First-principles data

r2SCAN run on Hf1 Ni9 V2 (P4/mmm) finished: states at Fermi level with spin-orbit coupling = 0.78 per eV per atom, cohesive energy with spin-orbit coupling = 4.94 eV/atom